DFT results

* hexagonal GaN, N-site vacancy adjacent to a substitutional S impurity at the N site, net magnetization 0 μB (q = +2), 1 μB (q = +1): r2SCAN meta-GGA (remark: the pair isn't bound at some charges; such values missed their lab check) structural relaxation energy of the q = +2 state from the atomic positions of the q = +1 state 0.71 eV, Huang–Rhys factor on the q = +2 potential energy surface, starting from the q = +1 structure 27, effective vibrational quantum ħΩ at charge +2 along the generalized coordinate Q between charge states +2 and +1 22 meV, structural relaxation energy of the q = +1 state from the atomic positions of the q = +2 state 0.65 eV, Huang–Rhys factor on the q = +1 potential energy surface, starting from the q = +2 structure 24, effective vibrational quantum ħΩ at charge +1 along the generalized coordinate Q between charge states +2 and +1 23 meV
* alpha-quartz SiO2 (space group P3221), B on Si's site next to P on Si's site, net spin 0 μB at charge 0 and 1 μB at charge -1, in a metastable form at charge 0: HISS (remark: one charge is never the lowest (negative U); such values missed their lab check) structural relaxation energy of the q = 0 state from the atomic positions of the q = -1 state 3.95 eV, Huang–Rhys factor on the q = 0 potential energy surface, starting from the q = -1 structure 90, effective vibrational quantum ħΩ at charge 0 along the generalized coordinate Q between charge states 0 and -1 42 meV, effective vibrational quantum ħΩ at charge -1 along the generalized coordinate Q between charge states 0 and -1 45 meV, photoluminescence linewidth at 0 K for recombination of a valence-band hole with the defect in charge state -1 0.88 eV